Task: estimate the r2SCAN meta-GGA result for Hf3Nb2GaSn3 (P63/mcm).
Answer: ρ 10.73 g/cm³, formation energy ΔE_cp relative to the most competing phases -61 meV atom⁻¹, cohesive energy (E_coh) 5.44 eV/atom and electronic DOS g(E_F) 0.28 per eV per atom

Task: estimate the r2SCAN meta-GGA result for MoAgKS₄ (#82).
Answer: ρ 3.31 g/cm³, formation energy ΔE_cp relative to the most competing phases 58 meV atom⁻¹ and cohesive energy (E_coh) 3.77 eV/atom

When WFeO4 (P2/c) is measured, the density is 7.51 g/cm³ (ferberite, natural mineral).
Task: estimate the r2SCAN+U result for wolframite-type WFeO₄.
Answer: ρ 7.46 g/cm³ and formation energy ΔE_cp relative to the most competing phases -83 meV atom⁻¹

Task: estimate the r2SCAN meta-GGA result for Li4Sr3Si2N6 (C2/m).
Answer: ρ 3.91 g/cm³ and cohesive energy (E_coh) 4.39 eV/atom

Q: What does r2SCAN meta-GGA give for VCoP (Pnma)?
A: The ρ is 6.85 g/cm³, the formation energy ΔE_cp relative to the most competing phases is -165 meV atom⁻¹, the cohesive energy (E_coh) is 5.10 eV/atom and the electronic DOS g(E_F) is 0.07 per eV per atom.

Q: What does r2SCAN meta-GGA give for Fe₄ScP₁₂ (#204)?
A: The ρ is 4.62 g/cm³, the formation energy ΔE_cp relative to the most competing phases is 71 meV atom⁻¹, the cohesive energy (E_coh) is 4.20 eV/atom and the electronic DOS g(E_F) is 0.37 per eV per atom.

Q: What does r2SCAN meta-GGA give for Zr2Fe3Si (P63/mmc)?
A: The ρ is 7.15 g/cm³, the formation energy ΔE_cp relative to the most competing phases is -4 meV atom⁻¹, the cohesive energy (E_coh) is 5.46 eV/atom and the electronic DOS g(E_F) is 0.43 per eV per atom.

Task: estimate the r2SCAN+rVV10 result for ThCaBr₆ (#51).
Answer: ρ 5.38 g/cm³, formation energy ΔE_cp relative to the most competing phases 40 meV atom⁻¹ and cohesive energy (E_coh) 4.25 eV/atom

Task: estimate the r2SCAN+rVV10 result for CrAgSe₂ (#160).
Answer: ρ 6.33 g/cm³, formation energy ΔE_cp relative to the most competing phases 1 meV atom⁻¹ and cohesive energy (E_coh) 3.65 eV/atom

In the lab, FeSbO4 (rutile, P42/mnm) shows a density of 6 g/cm³ (powder).
Task: estimate the r2SCAN+rVV10 result for FeSbO₄ (#65).
Answer: ρ 6.07 g/cm³, formation energy ΔE_cp relative to the most competing phases 8 meV atom⁻¹ and cohesive energy (E_coh) 4.85 eV/atom

Task: estimate the r2SCAN meta-GGA result for Cs₃(OH)₃·2H₂O (#38).
Answer: ρ 3.80 g/cm³, formation energy ΔE_cp relative to the most competing phases 12 meV atom⁻¹ and cohesive energy (E_coh) 3.48 eV/atom

Task: estimate the r2SCAN meta-GGA result for PaLaBa₂O₆ (#225).
Answer: ρ 6.64 g/cm³, formation energy ΔE_cp relative to the most competing phases 85 meV atom⁻¹ and cohesive energy (E_coh) 6.63 eV/atom